Within DFT-PBEsol, the (110) surface of VPtSi [F-43m] (4.1 Å film) is found to have a workfunction of 4.63 eV. A (110) film of TaTe4 (about 9 Å thick, with S for the outermost Te) was studied in optB88-vdW, where its workfunction equals 4.37 eV. Within PW91, a (111)-oriented surface of cubic Au₃Cd intermetallic [Pm3̄m, #221] (slab thickness = 9.7 Å) is found to have a workfunction of 4.89 eV. The (11-20) surface of BaAlSi [P-6m2] (8.6 Å film) was studied in DFT (r2SCAN), where its workfunction equals 3.24 eV. a (010)-oriented orthorhombic ordered In₀.₅Al₀.₅Bi surface [Amm2, #38] (slab thickness = 12.1 Å) was studied in PBE+D3(BJ), where its workfunction equals 3.99 eV. a (010)-oriented orthorhombic hafnium molybdenum silicide HfMoSi surface [Pnma, #62] (slab thickness = 5.2 Å) was studied in DFT-PBE, where its workfunction equals 3.63 eV. Within DFT (LDA), a freestanding sheet of monoclinic HfNbSe₂Te₂ [P2/m, #10] (2-layer stack) is found to have a workfunction of 4.98 eV. Within WC, a (112̄0)-oriented hexagonal palladium bismuth antimonide Pd₂BiSb surface [P6̄m2, #187] (slab thickness = 10.5 Å) is found to have a workfunction of 4.51 eV. A freestanding sheet of monoclinic TaLuS₂Se₂ [Pm, #6] (2-layer stack) was studied in DFT-PBE, where its workfunction equals 5.71 eV. Within DFT (r2SCAN), a (001)-oriented orthorhombic titanium molybdenum silicide Ti₂MoSi₆ surface [C222, #21] (slab thickness = 19.4 Å) is found to have a workfunction of 3.68 eV. Within DFT (LDA), a (110)-oriented B2 AlCo surface (slab thickness = 18.1 Å) is found to have a workfunction of 5.10 eV. A sheet of SnGeBi4Te8 [Cm] (2 layers) was studied in vdW-DF2 (remark: doubtful), where its workfunction equals 5.33 eV. V substituting for Cr in a sheet of CrMn2O6 (1 in 4) was studied in DFT-PBEsol, where its workfunction equals 7.17 eV. a (111)-oriented bcc Nb surface (slab thickness = 3.8 Å) was studied in DFT-PBEsol, where its workfunction equals 3.89 eV. In experiments on it, the work function is 4.37 eV (single crystal, (111) face, recommended from several methods). The (001) surface of rock-salt HfN [Fm-3m] (6.8 Å film) was studied in DFT-PBE, where its workfunction equals 2.32 eV. Experimentally, HfN (Fm-3m) has a work function of 3.7 eV. Within DFT-PBE, a (112̄0)-oriented hexagonal MoNb₂CN₂ surface [P6̄m2, #187] (slab thickness = 4.4 Å) is found to have a workfunction of 3.94 eV. Within DFT-PBEsol, the (11-20) surface of α-Ti [P63/mmc] (4.3 Å film) is found to have a workfunction of 3.44 eV. In the lab, Ti (P63/mmc) shows a work function of 4.14 eV (contact potential). Within LAK, a (112̄0)-oriented 6R-CaGe₂ surface [R3̄m, #166] (slab thickness = 6.0 Å) is found to have a workfunction of 3.48 eV. Within DFT (r2SCAN), a (110)-oriented orthorhombic iron cobalt boride FeCo₃B₂ surface [Fmm2, #42] (slab thickness = 5.5 Å) is found to have a workfunction of 4.46 eV. Within DFT-PBE, a (112̄0)-oriented surface of rhombohedral CoPd intermetallic [R3̄m, #166] (slab thickness = 4.0 Å) is found to have a workfunction of 4.62 eV. Within DFT-PBE, a (112̄0)-oriented hexagonal zirconium molybdenum nitride ZrMoN₂ surface [P6̄m2, #187] (slab thickness = 3.7 Å) is found to have a workfunction of 3.14 eV. A (010)-oriented surface of orthorhombic VPtNi intermetallic [Imm2, #44] (slab thickness = 5.5 Å) was studied in DFT-PBE, where its workfunction equals 4.49 eV. a (010)-oriented orthorhombic niobium tungsten silicide NbWSi₄ surface [Cmmm, #65] (slab thickness = 16.1 Å) was studied in r2SCAN+rVV10, where its workfunction equals 4.40 eV. Within DFT (r2SCAN), a (112̄0)-oriented trigonal hafnium zirconium titanium nitride HfZrTiN₃ surface [P3m1, #156] (slab thickness = 7.8 Å) is found to have a workfunction of 3.11 eV.